crystal; symmetry; case; functional; remark; result
amorphous TiO2 with 4.1 OH per nm²; -; "reaction [C5H7O2]* + Ru(tmm)(CO)3 → [C5H7O2]Ru(tmm)(CO)2* + CO (Ru(tmm)(CO)3 = tricarbonyl(trimethylenemethane)ruthenium) at a full inhibitor layer of acetylacetone (enol) (bound by Hacac + OH* → C5H7O2* + H2O; 2.0 per nm²), less one molecule per cell,, 1.46 nm² cell"; r2SCAN+rVV10; "an unconfirmed saddle; one patch of a glass that a learned potential made"; "atoms-in-molecules (AIM) charge of the reacting O atom at the transition state -1.23 e; atoms-in-molecules (AIM) charge of the reacting Ru atom at the transition state 0.88 e; atoms-in-molecules (AIM) charge of the reacting C atom at the transition state 1.17 e"
Ge-S bond breaking by H3PO4(aq) in GeS2 modeled as a GeH2(OH)-SGeH3 cluster; -; with 3 extra water molecules treated explicitly, 1 mol L⁻¹ etchant, direct pathway involving no adduct; ωB97M-V/SMD//B3LYP-D4; this method missed its lab check; "relative electronic energy of the pre-reactive complex (separated reactants set to zero) -45.4 kJ/mol; electronic energy of the transition state relative to the separated reactants (Ge-O forms, Ge-S breaks and 2 H transfers) 31.6 kJ/mol; ΔE_elec of the product complex vs. separated reactants -25.1 kJ/mol"
cleavage of the Ge-H bond in Ge(GeH3)3-H (Ge cluster model) by aqueous HF2⁻; -; with 3 extra water molecules treated explicitly, 1 mol L⁻¹ etchant, direct pathway involving no adduct; ωB97M-V/C-PCM//B3LYP-D4; "this method missed its lab check; ωB97M-V's barriers for Ge and SiGe are far above those from measured etch rates"; "effective activation Gibbs energy at 25 °C (maximum rise above the lowest preceding minimum, reactants included) 141.4 kJ/mol; log10 of the reaction rate per bond in 1/s from the Eyring equation at 25 °C with 1 M etchant -12.0"
low quartz (silicon dioxide); -; substitutional P on the Si site (PSi), charge 0, spin 1/2, about C2 symmetry, nucleus: O with 1 P at 1.59 Å and 1 Si at 1.63 Å, 1.59 Å from the atom with the most spin, mean of 2 alike; HSE06 hybrid DFT; this charge is never the stable one; l = 1 component of the spin population in the atom's PAW sphere 0.017 electrons
first transition state in the aqueous cleavage of the Si-O bond of SiF3-OSO2OH (a cluster model of SiO2 in sulfuric acid) by acid hydrolysis with H3O⁺; -; "3 further explicit waters, etchant at 1 mol/L, associative path; at this point: Si-O forms"; ωB97M-V/SMD//B3LYP-D4; -; "Wiberg bond order between the central Si and the leaving O 0.69; central Si atomic charge (IAO) 2.08 e; partial charge on the leaving oxygen from intrinsic atomic orbital analysis -0.95 e; Wiberg bond index of the forming Si–O bond 0.23"
diamond cubic silicon; Fd-3m; O–N defect pair (O_i–N_Si), charge 0, spin 1/2, about C1 symmetry, nucleus: Si with 4 Si at 2.35 to 2.36 Å, 5.84 Å from the atom with the most spin; PBEsol on HSE06 geometries; the isotropic part lacks core polarization; "Fermi-contact hyperfine coupling a for silicon-29 -20.1 MHz; ²⁹Si dipolar hyperfine coupling T (A∥ = a_iso + 2T) -2.01 MHz"
Rh(111) with a single adatom; -; reaction Rh* + 3 Hhfac(g) → Rh(hfac)3(g) + 1.5 H2(g) at the added Rh atom (originally bonded to 3 Rh), cell area 1.55 nm²; rev-vdW-DF2//r2SCAN+rVV10; "not checked against measurements; its electronic state is in doubt; r2SCAN+rVV10's magnetism here may be an artefact"; overall reaction energy, normalised to the number of atoms removed -1.14 eV
amorphous multicomponent oxide with In, Ga and Zn cations in a mole ratio of 3:1:2; -; Zn atom (bonded to 4 O at 1.87 to 2.08 Å), defect-free, melt-quenched sample 4; r2SCAN meta-GGA; "such values missed their lab check; a learned potential made the glass"; "zinc-67 quadrupolar coupling C_Q 21.6 MHz; quadrupolar asymmetry 0.65"
reaction AlH(hfac)* → Al(hfac)* + H* on Ir(111); -; hfac: hexafluoroacetylacetonate; r2SCAN+rVV10//rev-vdW-DF2; "the same calculation in rev-vdW-DF2 missed its lab check; a bond is so stretched that an adsorbate may be little more than its pieces; the barrier may be far too high, as the path may not begin at the reactant's lowest pose"; E_TS − E_IS, with the adsorbed reactant as initial state 0.37 eV
Si28B6P4O75 model of BPSG with three B and two P for every 14 Si; -; reaction B-O + NH3 → B-NH2 + H-O of one molecule with one B-O bond, at one 1.37 Å bond picked as typical, with the attacked B bonded to 3 O, and the leaving O to 1 B and 1 Si at an angle of 138° to the bond, before the molecule comes; r2SCAN+rVV10; the glass is a bond-switching model; "Bader atomic charge Q of the attacked boron centre 2.44 e; partial charge (Bader) on the leaving O -1.64 e"
aqueous-phase Si–O bond scission in the SiO2 cluster model Si(OH)2F-OSi(OH)3 by HO2⁻ without O–O cleavage in the anion; -; associative attack at 1 molar etchant, with 3 more water molecules included explicitly; LC-ωPBE-D3(BJ)/SMD//B3LYP-D4; this method missed its lab check; "effective activation Gibbs energy at 25 °C (maximum rise above the lowest preceding minimum, reactants included) 55.8 kJ/mol; log10 of the reaction rate per bond in 1/s from the Eyring equation at 25 °C with 1 M etchant 3.0"
amorphous multicomponent oxide with In, Ga and Zn cations in a mole ratio of 2:1:1; -; "O atom (bonded to 2 In and 1 Zn; 3.95 Å from the defect) at interstitial H (charge -1; as H on metal; nearest metals Ga at 1.5 Å, In at 2.3 Å, In at 2.9 Å, In at 3.1 Å and In at 3.3 Å)"; HSE06 on r2SCAN geometries; "such values missed their lab check; a learned potential made the glass; usually not the lowest form at this charge; includes a lasting rearrangement of the glass"; ¹⁷O quadrupolar coupling constant C_Q -2.71 MHz